Compound & Symmetry & Theory & Result \\
\hline
ZrRhIn & Pnma & r2SCAN meta-GGA & imaginary dielectric function ε$_2$ (interband only) at 3 eV 16; imaginary dielectric function ε$_2$ (interband only) at 5 eV 10 \\
CsP$_5$ & Pmc2$_1$ & r²SCAN+rVV10 & elastic stiffness C44 12.8 GPa; elastic stiffness C55 14.2 GPa; elastic stiffness C66 10.3 GPa \\
Hf$_6$Pd$_7$Al$_{16}$ & Fm$\bar{3}$m & r2SCAN meta-GGA & d$_{NN}$(Pd–Al) 2.51 Å; d$_{NN}$(Hf–Al) 2.90 Å \\
CrP3O9 & P-6c2 & r²SCAN+U & net spin moment 0.0 μ_B/atom \\